Calculated properties

compound & symmetry & case & theory & remark & isotropic ²⁹Si hyperfine coupling a [MHz] & axial ²⁹Si hyperfine coupling b (A∥ = a + 2b) [MHz] \\
\hline
diamond cubic silicon & #227 & zinc on a lattice site neighboring zinc on a lattice site (ZnSi–ZnSi), charge -1, spin 1/2, about C2h symmetry, nucleus: Si with 4 Si at 2.35 to 2.36 Å, 3.81 Å from the atom with the most spin, mean of 4 alike & HSE & probably depends on the cell's size; the isotropic part lacks core polarization & -5.02 & -2.59 \\